Simulation summary

When PtGe₂O₆ [P4₂/mnm, no. 136] (temperature: 300, mass of: Pt, mass: 72.6) is calculated with Boltzmann equation in r²SCAN, with Pt's mass set to 72.6, the coherence fraction κC/(κP + κC) at 300 K from r2SCAN BTE calculations with one element's mass modified is 1.49 %, the relative weight of four-phonon processes in the scattering of heat-conducting phonons at 300 K after changing the mass of one atomic species (r2SCAN Boltzmann transport) is 4.6 %, the mean free path above which phonons carry half of the heat at 300 K (Boltzmann transport equation, r²SCAN, altered mass for one element) is 85.7 nm, the κph,a (300 K, r2SCAN BTE, modified mass for one atomic species) is 33.53 W/m·K, the b-axis lattice thermal conductivity at 300 K (BTE, r2SCAN) with the atomic mass of one element changed is 33.53 W/m·K and the lattice thermal conductivity along the c axis at 300 K (BTE, r2SCAN, one element's mass modified) is 44.27 W/m·K.
When PtSiS [R3m] (temperature: 300, mass of: Pt, mass: 60.0) is calculated with Boltzmann equation in r²SCAN+D4, with Pt's mass set to 60, the coherence fraction κC/(κP + κC) at 300 K from r2SCAN BTE calculations with one element's mass modified is 0.15 %, the relative weight of four-phonon processes in the scattering of heat-conducting phonons at 300 K after changing the mass of one atomic species (r2SCAN Boltzmann transport) is 3.8 %, the mean free path above which phonons carry half of the heat at 300 K (Boltzmann transport equation, r²SCAN, altered mass for one element) is 109.4 nm, the κph,a (300 K, r2SCAN BTE, modified mass for one atomic species) is 67.31 W/m·K, the b-axis lattice thermal conductivity at 300 K (BTE, r2SCAN) with the atomic mass of one element changed is 67.31 W/m·K and the lattice thermal conductivity along the c axis at 300 K (BTE, r2SCAN, one element's mass modified) is 47.91 W/m·K.
We ran Boltzmann equation in r²SCAN+rVV10, with S's mass set to 79 on zincblende magnesium monosulfide (temperature: 300, mass of: S, mass: 79.0) and found that its coherence fraction κC/(κP + κC) at 300 K from r2SCAN BTE calculations with one element's mass modified is 0.38 %, its relative weight of four-phonon processes in the scattering of heat-conducting phonons at 300 K after changing the mass of one atomic species (r2SCAN Boltzmann transport) is 14.8 %, its mean free path above which phonons carry half of the heat at 300 K (Boltzmann transport equation, r²SCAN, altered mass for one element) is 89.3 nm, its κph,a (300 K, r2SCAN BTE, modified mass for one atomic species) is 36.17 W/m·K, its b-axis lattice thermal conductivity at 300 K (BTE, r2SCAN) with the atomic mass of one element changed is 36.17 W/m·K and its lattice thermal conductivity along the c axis at 300 K (BTE, r2SCAN, one element's mass modified) is 36.17 W/m·K.
We ran Boltzmann equation in r²SCAN, with O's mass set to 64 on indium(II) oxide [I4/mmm, no. 139] (temperature: 300, mass of: O, mass: 64.0) and found that its coherence fraction κC/(κP + κC) at 300 K from r2SCAN BTE calculations with one element's mass modified is 1.37 %, its relative weight of four-phonon processes in the scattering of heat-conducting phonons at 300 K after changing the mass of one atomic species (r2SCAN Boltzmann transport) is 6.9 %, its mean free path above which phonons carry half of the heat at 300 K (Boltzmann transport equation, r²SCAN, altered mass for one element) is 93.0 nm, its κph,a (300 K, r2SCAN BTE, modified mass for one atomic species) is 20.37 W/m·K, its b-axis lattice thermal conductivity at 300 K (BTE, r2SCAN) with the atomic mass of one element changed is 20.37 W/m·K and its lattice thermal conductivity along the c axis at 300 K (BTE, r2SCAN, one element's mass modified) is 14.11 W/m·K.